* ordered MgBr0.5I1.5 (Pm), -3% uniaxial strain along [010]: MACE-MPA-0+D3(BJ) (machine-learned potential) lowest optical phonon at the zone centre (negative if imaginary) 61.10 cm⁻¹
* Zr4P2Se3S (Pm): HSE03+SOC calculated band gap 0.0 eV
* RuRhCdSn (F-43m): r2SCAN+rVV10 density of states within about 0.2 eV of the Fermi level 0.329 states/eV per atom, mean Fermi velocity 7.048 10⁵ m/s
* YScRhNi (F-43m): r²SCAN formation energy -0.6 eV/atom